First-principles data

| Formula | Space group | System | Functional | Result |
|---|---|---|---|---|
| potassium lithium silver selenide K4Li3AgSe4 | No. 121 | - | PET-MAD-S 1.6 (machine-learned potential) | polycrystalline shear wave velocity 2.145 km s⁻¹; θD from the mean sound velocity 242.6 K |
| cesium zinc chloride Cs2ZnCl5 | No. 123 | - | SevenNet-l3i5 (machine-learned potential) | C44 5.29 GPa; maximum phonon frequency at Γ (simulation cell) 188.0 cm^-1; polycrystalline Poisson's ratio ν (Hill average) 0.319; speed of sound (longitudinal, polycrystalline) 2.228 km s⁻¹; polycrystalline shear wave velocity 1.148 km s⁻¹; θD from the mean sound velocity 116.6 K |
| intermetallic ScTiIrNi(110) surface | No. 216 | film thickness 8.8 Å | HISS+SOC | calculated band gap 0.00 eV |
| intermetallic SrAu3Zn2 | No. 191 | Li atom occupying a Zn lattice site, Li doping level: 8.33% | GGA-PBEsol | N(E) within ~0.4 eV of EF 0.404 states/eV per atom |